First-principles data

Q: What does scalar-relativistic r2SCAN give for an isolated neutral Ca–Ba atom pair (lowest electronic state identified)?
A: The highest occupied molecular orbital (HOMO) energy at r = 0.25 Å is -4.41 eV, the highest occupied molecular orbital (HOMO) energy at r = 0.3 Å is -4.74 eV, the highest occupied molecular orbital (HOMO) energy at r = 0.35 Å is -4.83 eV, the highest occupied molecular orbital (HOMO) energy at r = 0.4 Å is -4.72 eV, the highest occupied molecular orbital (HOMO) energy at r = 0.45 Å is -4.23 eV and the highest occupied molecular orbital (HOMO) energy at r = 0.5 Å is -3.97 eV.

Task: estimate the scalar-relativistic r2SCAN result for an isolated neutral Pt–Hg atom pair (lowest electronic state identified).
Answer: highest occupied molecular orbital (HOMO) energy at r = 1.6 Å -5.17 eV, highest occupied molecular orbital (HOMO) energy at r = 1.8 Å -5.04 eV, highest occupied molecular orbital (HOMO) energy at r = 2 Å -4.83 eV, highest occupied molecular orbital (HOMO) energy at r = 2.2 Å -4.62 eV and highest occupied molecular orbital (HOMO) energy at r = 2.4 Å -4.62 eV

Task: estimate the scalar-relativistic r2SCAN result for an isolated neutral H–Ge atom pair (lowest electronic state identified).
Answer: highest occupied molecular orbital (HOMO) energy at r = 0.25 Å -6.02 eV, highest occupied molecular orbital (HOMO) energy at r = 0.3 Å -6.01 eV, highest occupied molecular orbital (HOMO) energy at r = 0.35 Å -5.98 eV, highest occupied molecular orbital (HOMO) energy at r = 0.4 Å -5.94 eV, highest occupied molecular orbital (HOMO) energy at r = 0.45 Å -5.88 eV and highest occupied molecular orbital (HOMO) energy at r = 0.5 Å -5.80 eV

Q: What does scalar-relativistic r2SCAN give for an isolated neutral Zn–Tc atom pair (lowest electronic state identified)?
A: The highest occupied molecular orbital (HOMO) energy at r = 0.3 Å is -3.97 eV, the highest occupied molecular orbital (HOMO) energy at r = 0.35 Å is -4.12 eV, the highest occupied molecular orbital (HOMO) energy at r = 0.4 Å is -4.51 eV, the highest occupied molecular orbital (HOMO) energy at r = 0.45 Å is -4.50 eV, the highest occupied molecular orbital (HOMO) energy at r = 0.5 Å is -4.75 eV and the highest occupied molecular orbital (HOMO) energy at r = 0.6 Å is -3.97 eV.

Task: estimate the scalar-relativistic r2SCAN result for an isolated pair of neutral Sr and Ir atoms (lowest electronic state found).
Answer: highest occupied molecular orbital (HOMO) energy at r = 1.4 Å -3.07 eV, highest occupied molecular orbital (HOMO) energy at r = 1.5 Å -3.16 eV, highest occupied molecular orbital (HOMO) energy at r = 1.6 Å -3.30 eV, highest occupied molecular orbital (HOMO) energy at r = 1.8 Å -3.67 eV, highest occupied molecular orbital (HOMO) energy at r = 2 Å -3.48 eV and highest occupied molecular orbital (HOMO) energy at r = 2.2 Å -3.81 eV

Q: What does scalar-relativistic r2SCAN give for an isolated neutral As–Cd atom pair (lowest electronic state identified)?
A: The highest occupied molecular orbital (HOMO) energy at r = 2.2 Å is -4.50 eV, the highest occupied molecular orbital (HOMO) energy at r = 2.4 Å is -4.56 eV and the highest occupied molecular orbital (HOMO) energy at r = 2.6 Å is -4.72 eV.

Q: What does scalar-relativistic r2SCAN give for an isolated neutral Cr–Co atom pair (lowest electronic state identified)?
A: The highest occupied molecular orbital (HOMO) energy at r = 1.1 Å is -3.59 eV, the highest occupied molecular orbital (HOMO) energy at r = 1.2 Å is -3.65 eV, the highest occupied molecular orbital (HOMO) energy at r = 1.3 Å is -3.70 eV, the highest occupied molecular orbital (HOMO) energy at r = 1.4 Å is -3.70 eV, the highest occupied molecular orbital (HOMO) energy at r = 1.5 Å is -2.78 eV and the highest occupied molecular orbital (HOMO) energy at r = 1.6 Å is -3.05 eV.

Task: estimate the scalar-relativistic r2SCAN result for an isolated neutral Al–Hg atom pair (lowest electronic state identified).
Answer: highest occupied molecular orbital (HOMO) energy at r = 2 Å -3.92 eV, highest occupied molecular orbital (HOMO) energy at r = 2.2 Å -3.78 eV, highest occupied molecular orbital (HOMO) energy at r = 2.4 Å -3.65 eV and highest occupied molecular orbital (HOMO) energy at r = 2.6 Å -3.55 eV

Q: What does scalar-relativistic r2SCAN give for an isolated neutral F–Kr atom pair (lowest electronic state identified)?
A: The highest occupied molecular orbital (HOMO) energy at r = 0.15 Å is -4.49 eV, the highest occupied molecular orbital (HOMO) energy at r = 0.2 Å is -4.44 eV, the highest occupied molecular orbital (HOMO) energy at r = 0.25 Å is -3.76 eV, the highest occupied molecular orbital (HOMO) energy at r = 0.3 Å is -3.76 eV, the highest occupied molecular orbital (HOMO) energy at r = 0.35 Å is -3.91 eV and the highest occupied molecular orbital (HOMO) energy at r = 0.4 Å is -4.25 eV.

Task: estimate the scalar-relativistic r2SCAN result for an isolated neutral H–Sc atom pair (lowest electronic state identified).
Answer: highest occupied molecular orbital (HOMO) energy at r = 0.6 Å -4.23 eV, highest occupied molecular orbital (HOMO) energy at r = 0.7 Å -4.25 eV, highest occupied molecular orbital (HOMO) energy at r = 0.8 Å -4.18 eV, highest occupied molecular orbital (HOMO) energy at r = 0.9 Å -4.09 eV, highest occupied molecular orbital (HOMO) energy at r = 1 Å -4.01 eV and highest occupied molecular orbital (HOMO) energy at r = 1.1 Å -3.96 eV

Task: estimate the scalar-relativistic r2SCAN result for an isolated neutral Rb–Pd atom pair (lowest electronic state identified).
Answer: highest occupied molecular orbital (HOMO) energy at r = 0.3 Å -2.30 eV, highest occupied molecular orbital (HOMO) energy at r = 0.35 Å -2.28 eV, highest occupied molecular orbital (HOMO) energy at r = 0.4 Å -2.46 eV, highest occupied molecular orbital (HOMO) energy at r = 0.45 Å -2.21 eV, highest occupied molecular orbital (HOMO) energy at r = 0.5 Å -2.99 eV and highest occupied molecular orbital (HOMO) energy at r = 0.6 Å -2.74 eV

Q: What does scalar-relativistic r2SCAN give for an isolated neutral P–Sr atom pair (lowest electronic state identified)?
A: The highest occupied molecular orbital (HOMO) energy at r = 0.5 Å is -4.42 eV, the highest occupied molecular orbital (HOMO) energy at r = 0.6 Å is -3.86 eV, the highest occupied molecular orbital (HOMO) energy at r = 0.7 Å is -4.14 eV, the highest occupied molecular orbital (HOMO) energy at r = 0.8 Å is -3.06 eV, the highest occupied molecular orbital (HOMO) energy at r = 0.9 Å is -3.97 eV and the highest occupied molecular orbital (HOMO) energy at r = 1 Å is -2.72 eV.